At the HSE06 ΔSCF on r2SCAN+rVV10 geometries level, an N atom (in C2H6N; bonded to 2 C, and to In of the surface) of the adsorbed product of the step SiMe3(NMe2) → SiMe3* + NMe2* on bare (110) face of InAs (adsorbate coverage of 0.64 per nm²) (remark: its lab check passed, but had no case like this; the product may have lower forms) shows a core-level N 1s binding energy (from the vacuum level of the adsorbate-free surface, calibrated to one measured line) of 401.50 eV. At the PBEsol ΔSCF on r2SCAN+rVV10 geometries level, an N atom (in C12H30N4W; bonded to 2 C and W, and to Hf of the surface; N-C 1.47 Å, N-W 2.14 Å, N-surface Hf 2.43 Å) of reacted W(NtBu)2(NMe2)2 (turned into C12H31N4OW (with OH from the slab, on Hf and O)) on hydroxyl-covered monoclinic HfO₂(-111) with OH densities of 2.3 nm⁻² (terminal) and 2.3 nm⁻² (bridging) (adsorbate coverage of 0.57 per nm²) (remark: its lab check passed, but had no case like this; other products may be lower) shows a core-level N 1s binding energy (from the vacuum level of the adsorbate-free surface, calibrated to one measured line) of 403.52 eV. According to r2SCAN ΔSCF on r2SCAN+rVV10 geometries, a surface N atom (bonded to 5 Ta, and to Mo of the adsorbate; 0.6 Å below the adsorbate-free surface's top heavy atom) beside the adsorbed product of the step MoO2Cl2 → MoO2Cl* + Cl* on distorted form of the adsorbate-free c-TaN(100) surface (adsorbate coverage of 0.65 per nm²) (remark: its lab check passed, but had no case like this; the thin slab distorts; the surface is metastable, as it has a lower form; the program warned about the relaxation's electronic state; the slab is probably too thin, so it may be 0.4 eV off; the product may have lower forms) has a core-level N 1s binding energy (from the Fermi level, calibrated to one measured line) of 397.48 eV, a core-level N 1s binding-energy shift (relative to the substrate's own line) of -0.94 eV, an initial-state part of the N 1s shift (relative to the substrate's own line) of -0.90 eV and a final-state (screening) part of the N 1s shift (relative to the substrate's own line) of -0.04 eV. At the PBEsol ΔSCF on r2SCAN+rVV10 geometries level, an N atom (bonded to C and Ta, and to Ir of the surface) of intact adsorbed Ta(NtBu)(NEt2)3 on clean Ir(111) surface (adsorbate coverage of 0.63 per nm²) (remark: its lab check passed, but had no case like this) shows a core-level N 1s binding energy (from the Fermi level, calibrated to one measured line) of 397.13 eV. At the r2SCAN ΔSCF on r2SCAN+rVV10 geometries level, an N atom (in C6H19N3OTa; bonded to 2 C and Ta; accepting an H bond from O; one of 2 alike) of the adsorbed product of the step O-Ta(NMe2)4* + H2O → O-Ta(NMe2)3(OH)* + HNMe2 (earlier: Ta(NMe2)5 binds at O-H and loses NMe2 as HNMe2) on hydroxylated hexagonal La2O3(0001), with 10.0 OH per nm² (coverage 0.83 per nm²) (remark: its lab check passed, but had no case like this; one of several forms of this termination; the surface is metastable, as it has a lower form; the product may have lower forms; a little less sure, as it converged slowly) shows a core-level N 1s binding energy (from the vacuum level of the adsorbate-free surface, calibrated to one measured line) of 401.37 eV. According to HSE06 ΔSCF on r2SCAN+rVV10 geometries, an N atom (bonded to 2 C and Hf, and to Si of the surface; one of 3 alike) of intact adsorbed Hf(NMe2)4 on clean 4H-SiC(11-20) surface (adsorbate coverage of 0.93 per nm²) (remark: its lab check passed, but had no case like this; partly dissociated, with a bond stretched by over 18%) has a core-level N 1s binding energy (from the vacuum level of the adsorbate-free surface, calibrated to one measured line) of 405.11 eV. At the HSE06 ΔSCF on r2SCAN+rVV10 geometries level, an N atom (in C8H26HfN4; bonded to H, 2 C and Hf; donating an H bond to O; one of 2 alike) of reacted Hf(NMe2)4 (turned into C8H26HfN4 (with H2 from the slab, on O)) on AlN(0001) with 75% OH and 25% H₂O on the top-layer Al sites (adsorbate coverage of 1.00 per nm²) (remark: its lab check passed, but had no case like this; the slab has an unscreened polarization field; the surface is metastable, as it has a lower form; the slab's own field lowers the top's lines by roughly 0.55 eV against the substrate's; other products may be lower) shows a core-level N 1s binding energy (from the vacuum level of the adsorbate-free surface, calibrated to one measured line) of 405.33 eV and a core-level N 1s binding-energy shift (relative to the substrate's own line) of 3.44 eV. According to PBEsol ΔSCF on r2SCAN+rVV10 geometries, an N atom (in C6H16HfN2; bonded to 2 C and Hf, and to Ga of the surface) of the adsorbed product of the step O-H* + O-Hf(NEtMe)3* → (O)2Hf(NEtMe)2* + HNEtMe (earlier: Hf(NEtMe)4 binds at O-H and loses NEtMe as HNEtMe) on a-InGaZnO₄ with OH coverage of 6.9 nm⁻² (adsorbate coverage of 0.86 per nm²) (remark: its lab check passed, but had no case like this; one small patch, and a learned potential made the glass; the surface is metastable, as it has a lower form; the product may have lower forms) has a core-level N 1s binding energy (from the vacuum level of the adsorbate-free surface, calibrated to one measured line) of 403.89 eV. At the r2SCAN ΔSCF on r2SCAN+rVV10 geometries level, a surface N atom (bonded to H and Si, and to Si of the adsorbate; accepting an H bond from N, donating an H bond to N; level with the adsorbate-free surface's top heavy atom) beside the adsorbed product of the step N-SiH(NMe2)2* + H → N-SiH(NMe2)(NMeCH2)* + H2 (earlier: SiH(NMe2)3 binds at N-H and loses NMe2 as HNMe2) on β-Si₃N₄(0001) surface with 6.0 NH₂ and 6.0 NH groups per nm² (adsorbate coverage of 0.67 per nm²) (remark: its lab check passed, but had no case like this; the product may have lower forms) shows a core-level N 1s binding energy (from the vacuum level of the adsorbate-free surface, calibrated to one measured line) of 401.26 eV, a core-level N 1s binding-energy shift (relative to the substrate's own line) of 0.84 eV, an initial-state part of the N 1s shift (relative to the substrate's own line) of 0.47 eV and a final-state (screening) part of the N 1s shift (relative to the substrate's own line) of 0.37 eV. At the HSE06 ΔSCF on r2SCAN+rVV10 geometries level, an N atom (bonded to 2 C and Zr, and to Al of the surface) of intact adsorbed Zr(NMe2)4 on a-Al₂O₃ with OH coverage of 7.2 nm⁻² (adsorbate coverage of 0.45 per nm²) (remark: its lab check passed, but had no case like this; one small patch, and a learned potential made the glass; the surface is metastable, as it has a lower form; at best metastable, as a reacted form is lower) shows a core-level N 1s binding energy (from the vacuum level of the adsorbate-free surface, calibrated to one measured line) of 403.42 eV. According to PBEsol ΔSCF on r2SCAN+rVV10 geometries, an N atom (bonded to 2 C and Zr, and to Cu of the surface; one of 2 alike) of intact adsorbed Zr(NEtMe)4 on clean Cu(111) surface (adsorbate coverage of 0.67 per nm²) (remark: its lab check passed, but had no case like this) has a core-level N 1s binding energy (from the Fermi level, calibrated to one measured line) of 398.20 eV.